First-principles data

crystal	space group	case	functional	remark	m_loc(Au), q = +1, PAW-sphere projection [μB]	m_loc(Au), q = 0, PAW-sphere projection [μB]	m_loc(Au), q = -1, PAW-sphere projection [μB]
GaAl7N8	Cm	Au on Al's site, an ordered alloy, on the 2a site with 4 N neighbours at a mean 1.90 Å	r²SCAN	the spin is unsure	0.75	0.57	0.34